Simulation summary

TaBi₆O₁₂ in #148 by r²SCAN -> lattice constant a 10.33 Å, lattice constant c 9.457 Å
V₅Ge (100) in #65, 10.3 Å film by HISS -> work function 4.9 eV
Ti₂PtAl₃ in #65 by v2-sregTM -> density of states within about 0.4 eV of the Fermi level 0.629 states/eV per atom
PbSn₅Te₆ (010) in #12, 20.1 Å film by HSE06 (remark: doubtful: it includes the strain energy of another functional's geometry) -> surface energy 0.3 J/m2
Sr2TiRuO6 in Fm-3m by PBEsol -> spin polarisation near the Fermi level -47.08 %, largest spin moment on one atom 1.143 μB
CdZn₇O₈ in #156, neutral vacant zinc site (site 3 of 7), 48-atom cell by r²SCAN (remark: doubtful) -> net spin moment of the cell 1.99 μB
FeTi₂Si₂ (100) in #127, 9.0 Å film by r²SCAN (remark: doubtful) -> magnetic moment 0.3 μB/atom
Sm2BiO2 in I4/mmm by HSEsol -> calculated band gap 0.0 eV
Sc₂CuGa₃ (112̄0) in #156, 6.3 Å film by PET-OMAD-S (machine-learned potential) -> surface energy 1.5 J/m2
double perovskite MgLa₂GeO₆, substitutional aluminum impurity at the germanium site, 1 in 4 by SevenNet-l3i5+D3(BJ) (machine-learned potential) -> substitution energy -2.0 eV
tungsten oxytetrachloride in #79, substitutional vanadium impurity at the tungsten site, 1 in 5 by HSE06 -> calculated widest gap near the Fermi level 1.700 eV, calculated gap between filled and empty levels 0.614 eV, net spin moment of the cell 1 μB, largest spin moment on one atom 0.220 μB
Nb₂WCN₂ (112̄0) in #187, 8.8 Å film by HSE06 -> work function 4.3 eV
Sc₅Ru₄Rh (110) in #123, 6.7 Å film by HISS -> density of states within about 0.2 eV of the Fermi level 0.660 states/eV per atom
W₃Mo in #225, substitutional rhenium impurity at the tungsten site (next to 8 W), 1 in 24 by r²SCAN (remark: doubtful) -> density of states within about 0.4 eV of the Fermi level 0.539 states/eV per atom
changchengite (IrBiS), substitutional tin impurity at the bismuth site, 1 in 16 by PBEsol -> calculated widest gap near the Fermi level 0.634 eV, calculated gap between filled and empty levels 0.000 eV
Sr₂YCu₃O₆, (101)-oriented film, about 11 Å thick (on the ordered crystal's own axes), with Zn for the outermost Cu by HSE06 (remark: doubtful) -> work function 3.2 eV